{"formula": "substitutional Mg on Si sites at the (110) twin boundary of MnP-type NiSi", "case": "substitutional at the most open Si site, one solute per 0.68 nm²", "xc": "r2SCAN", "remark": "not checked against measurements", "E_seg vs. substitutional solute in bulk NiSi (E_seg < 0: segregation favored) [eV]": 0.00}
{"formula": "gas-phase reaction Lu(NMe2)3 → LuH(NMe2)2 + MeN=CH2", "xc": "PBE0-D3(BJ)", "remark": "not checked against measurements; the saddle lies below the separated products", "enthalpy of activation, ΔH‡, at T = 298 K for one step [kJ/mol]": 100.2, "Δ‡S (one step, 298 K, 1 bar) [J/(mol K)]": 0}
{"formula": "Ni2Ge", "sg": "P6_3/mmc", "case": "DFT-r2SCAN optimised crystal structure", "xc": "PBEsol + Boltzmann transport with a constant mean free path", "remark": "the same calculation in r2SCAN missed its lab check; the lattice has imaginary phonons at 295 K in one or more functionals", "ordinary Hall effect (OHE) coefficient in a weak a-axis magnetic field at 295 K (negative for electrons) [×10⁻¹⁰ m³/C]": 0.537, "low-field ordinary Hall coeff. (295 K, B ∥ c, n-type negative) [×10⁻¹⁰ m³/C]": 0.767, "ordinary ⟨RH⟩ (295 K, B → 0, orientation average) [×10⁻¹⁰ m³/C]": 0.614}
{"formula": "clean β-Si3N4(0001) surface", "case": "Hf atom (bonded to 4 Cl, and to 3 N of the surface) of intact adsorbed HfCl4, θ = 0.67 nm⁻²", "xc": "r2SCAN on r2SCAN+rVV10 geometries", "remark": "the surface is metastable, as it has a lower form; partly dissociated, with a bond stretched by over 18%", "Bader charge on Hf in the ground state [e]": 2.42}
{"formula": "Mo(NH3)(CO) adsorbed on Mo/N-terminated β-Mo2N(001)", "xc": "rev-vdW-DF2", "remark": "this method missed its lab check", "formation energy relative to Mo(s), CH4(g), H2O(g), NH3(g) and H2(g) [eV]": 1.24}
{"formula": "removal of CO from gaseous Co(SiCl3)(CO) to leave Co(SiCl3)", "xc": "B2GP-PLYP-D3(BJ)//ωB97X-D3(BJ)", "remark": "not checked against measurements", "bond dissociation energy (BDE) at 0 K [eV]": 1.53}
{"formula": "gas-phase reaction Ti(N(CH3)2)4 + C6H5OH → Ti(OC6H5)(N(CH3)2)3 + HN(CH3)2", "case": "second reactant: a molecular model of a phenolic hydroxyl; surface modeled: an oxidised carbon mask, or a resist", "xc": "transition-state theory with Eckart tunneling on ωB97M-V//ωB97X-D3(BJ)", "remark": "not checked against measurements; overstated, as the saddle lies below the reactants", "log₁₀ of the second-order rate constant (cm³ molecule⁻¹ s⁻¹) in the infinite-pressure limit at 100 °C": -13.9, "log₁₀ of the second-order rate constant (cm³ molecule⁻¹ s⁻¹) in the infinite-pressure limit at 200 °C": -14.4, "log₁₀ of the second-order rate constant (cm³ molecule⁻¹ s⁻¹) in the infinite-pressure limit at 300 °C": -14.7, "log₁₀ of the second-order rate constant (cm³ molecule⁻¹ s⁻¹) in the infinite-pressure limit at 400 °C": -14.9}
{"formula": "low-density amorphous InGaZnO4 (5.53 g/cm³)", "case": "O atom (bonded to 1 In and 2 Zn; 3.29 Å from the defect) at an O vacancy (charge 0; the missing O was bonded to 2 Ga and 2 Zn; nearest metals Ga at 1.2 Å, Zn at 1.8 Å, Zn at 1.9 Å, Ga at 2.6 Å and Ga at 2.9 Å)", "xc": "r2SCAN", "remark": "not checked against measurements; a learned potential made the glass; with the core hole its sign may differ", "O 1s BE shift (initial state only) vs. mean O BE of the defect-free film [eV]": -1.00, "defect-induced initial-state shift in the O 1s binding energy of the same atom [eV]": 0.12}
{"formula": "polar orthorhombic (Pca21) HfO2 with Y on 6.25% of the cation sites, Ti on 3.12% of the cation sites and compensating vacancies on 1.56% of the O sites", "case": "stress-free, one quasi-random Hf29Y2TiO63 cell, single domain, axis 1 the long one and 3 along the polarization as counted from fluorite", "xc": "PBEsol", "remark": "not checked against measurements", "elastic modulus C11 [GPa]": 368, "elastic modulus C22 [GPa]": 380, "elastic modulus C33 [GPa]": 383, "elastic modulus C23 [GPa]": 130, "elastic modulus C13 [GPa]": 118, "elastic modulus C12 [GPa]": 147}
{"formula": "bimolecular gas-phase exchange IrCl(CO)3 + AlH3 → IrH(CO)3 + AlH2Cl", "xc": "ωB97X-D3(BJ)", "length of the reacting Ir–Cl bond in the first reactant [Å]": 2.33, "MBO(Ir–Cl) for the reacting bond in the first reactant": 0.75, "Hirshfeld charge q_Ir in reactant 1 [e]": 0.00, "internuclear distance of the reacting Al–H bond in the second reactant [Å]": 1.59, "Al–H Mayer bond order in the second reactant (reacting bond)": 0.95, "Hirshfeld charge of the aluminum atom in the second reactant [e]": 0.49}
{"formula": "β-Ga2O3 (C2/m) with substitutional Ti_Ga at a concentration of 1.6×10²¹ cm⁻³ (4.17% of Ga sites)", "case": "periodically repeated neutral dopants, site with 6 O neighbors and point symmetry m, r2SCAN lattice constants of the pristine host, no SOC", "xc": "LAK on r2SCAN geometries", "remark": "not checked against measurements; dopant states pin the Fermi level, so the carrier count is an estimate", "mean energy of the minority-spin Ti d level in the conduction band (above the valence band edge) [eV]": 5.65, "bottom of the minority-spin Ti d level in the conduction band (above the valence band edge) [eV]": 5.21, "top of the minority-spin Ti d level in the conduction band (above the valence band edge) [eV]": 6.30, "electron filling of the minority-spin titanium d level within the conduction band [%]": 0.0, "share on Ti of the minority-spin Ti d level in the conduction band [%]": 73}
{"formula": "the gas-phase dissociative ionization e⁻ + Pt(PF3) → Pt⁺ + PF3 + 2 e⁻", "xc": "ωB97M-V//ωB97X-D3(BJ)", "remark": "not checked against measurements; unsure, as CCSD(T) disagrees; includes a large, rough spin-orbit shift", "thermochemical onset at 0 K [eV]": 11.28}
{"formula": "Σ5 (310)[001] symmetric tilt coincidence-site-lattice boundary in CsCl-type RuAl with Zn occupying the Al site", "case": "1 solute atom per 0.84 nm²", "xc": "PBEsol", "remark": "not checked against measurements", "ΔW_sep per solute atom (Rice-Wang), as-cleaved solute site, negative for embrittlement [eV]": -0.09}
{"formula": "gaseous NbF5", "case": "name: niobium pentafluoride", "xc": "ωB97X-D3(BJ)", "energy of zero-point vibrations [eV]": 0.313, "smallest harmonic wavenumber [cm-1]": 96, "harmonic wavenumber of the highest-frequency mode [cm-1]": 749}
{"formula": "H-transfer step from adsorbed CH3C(CH2)CH3 to the Mo(111) surface, CH3C(CH2)CH3* → CH3C(CH2)CH2* + H*", "xc": "optB88-vdW//rev-vdW-DF2", "remark": "not checked against measurements", "energy of reaction with all species adsorbed separately [eV]": -0.41}
{"formula": "the reaction Al(CH2CHCH2)Cl* → AlCl* + CH2CHCH2* on Al/Ir-terminated IrAl(110)", "xc": "rev-vdW-DF2", "remark": "this method missed its lab check", "forward activation barrier from the adsorbed reactant [eV]": 0.32}
{"formula": "Mg and Ti co-doped wurtzite AlN (8.33% and 8.33% of cation sites, respectively)", "case": "(0001) film, biaxial strain ε = -1%, one quasi-random cation arrangement in an Al40Mg4Ti4N48 cell", "xc": "r2SCAN", "remark": "not checked against measurements", "open-circuit longitudinal sound velocity along the c axis [km/s]": 10.47}
{"formula": "SiF3N(CH3)2/C54-TiSi2(111) (Si-terminated)", "xc": "detailed balance with unit sticking on optB88-vdW//rev-vdW-DF2", "remark": "the same calculation in rev-vdW-DF2 missed its lab check on binding energies", "log10(k_des/s⁻¹) at 200 °C": 11.0, "log10(k_des/s⁻¹) at 300 °C": 11.9, "log10(k_des/s⁻¹) at 400 °C": 12.6}
{"formula": "free-standing (110) slab of monoclinic (P21/c) ZrO2 with 7 cation layers", "case": "clean slab", "xc": "r2SCAN+rVV10", "remark": "not checked against measurements", "average bond length of 2-fold coordinated O at the surface with the lower vacuum level [Å]": 1.99, "mean Bader partial charge of O with cation coordination number 2 at the lower-vacuum-level termination [e]": -1.25, "average bond length of 3-fold coordinated O at the surface with the lower vacuum level [Å]": 2.12, "mean Bader partial charge of O with cation coordination number 3 at the lower-vacuum-level termination [e]": -1.32}
{"formula": "gaseous Ag(CNMe)", "case": "name: (methyl isocyanide)silver", "xc": "ωB97X-D3(BJ)", "Hirshfeld charge on Ag [e]": -0.10, "Hirshfeld charge on the methyl isocyanide ligand [e]": 0.10, "Hirshfeld spin on Ag": 0.90, "Hirshfeld spin population on the methyl isocyanide ligand": 0.10}
{"formula": "Ti at the Cu(111)/C-terminated 3C-SiC(-1-1-1) coincidence interface", "case": "one solute per 0.72 nm² of interface, lattice-matched at 13:9 surface cells with a 13.9° twist, mismatch strain of -1.4% and -1.4% taken up by SiC", "xc": "r2SCAN", "remark": "this method missed its lab check; an idealized interface, with no sites tried inside the SiC", "Rice-Wang change in work of separation per solute atom, solute on the Cu fracture surface (negative if embrittling) [eV]": 1.79, "W_sep(segregated) − W_sep(clean), solute on the Cu free surface [J/m²]": 0.40}
{"formula": "Mg and Ge co-doped wurtzite AlN (25% and 25% of cation sites, respectively)", "case": "fully relaxed, single Al24Mg12Ge12N48 SQS", "xc": "PBEsol", "remark": "the same calculation in r2SCAN+rVV10 missed its lab check", "εxx^∞ (x ⊥ c)": 4.99, "high-frequency relative permittivity ε∞ along c": 5.20}
{"formula": "one W atom on free-standing monolayer h-BN with a four-atom hole (one N and its three neighbours)", "xc": "rev-vdW-DF2 on r2SCAN+rVV10 geometries", "remark": "not checked against measurements; leaving the opening costs more; this method shows no barrier at that structure", "barrier to cross the sheet from its landing position [eV]": -0.07}
{"formula": "(CH3)3CNH2 adsorbed on Ru(0001) precovered with 1.9 (EtCp) per nm²", "case": "1.59 nm² cell", "xc": "optB88-vdW//rev-vdW-DF2", "remark": "the same calculation in rev-vdW-DF2 missed its lab check on clean surfaces; the clean surface's cell may differ in width", "ΔE_ads relative to the clean surface (positive = weaker adsorption) [eV]": 0.22}